DFT results

Q: What does PBE give for Y2ScAlO6 (P4/mmm)?
A: The heat of formation is -3.09 eV atom⁻¹.